Compound; System; Method; Remark; Result
Si diffusion along the Σ7 (321)[-111] symmetric tilt grain boundary in bcc Mo; -; DFT (r2SCAN); this method missed its lab check; segregation energy from its most stable site in bulk Mo (negative if bound) -1.01 eV
hydroxylated monoclinic HfO2(-111) surface (2.3 terminal OH/nm², 2.3 bridging OH/nm²); "O atom (in C2H6GaO; bonded to H and Ga, and to Hf of the surface) of the adsorbed product of the step O-GaEt2* + H2O → O-GaEt(OH)* + C2H6 (earlier: GaEt3 binds at O-H and loses Et as C2H6), 0.76 nm⁻² coverage"; HSE06 ΔSCF on r²SCAN+rVV10 geometries; "its lab check passed, but had no case like this; the product may have lower forms"; "core-level O 1s binding energy (from the vacuum level of the adsorbate-free surface, calibrated to one measured line) 537.17 eV; core-level O 1s binding-energy shift (relative to the substrate's own line) 1.98 eV"